*CH₃CH₂C(C)O + *O → *CH₃CHC(C)O + *OH on Ru(101̄5) by rev-vdW-DF2 -> TS C···H distance (bond cleavage) 1.44 angstrom, transition-state H–O distance for the bond being formed 1.21 angstrom, magnitude of the TS imaginary frequency with the slab atoms held fixed 1363 cm^-1, transition-state net Bader charge of the adsorbate -1.48 e, ZPE correction to E_a,fwd -0.14 eV